Calculated properties

Calculations on Cd1 Mg2 O4 Sn1 in Pmm2 with MACE-MPA-0 (machine-learned potential) yield a volume per atom of 17.9 Å3/atom.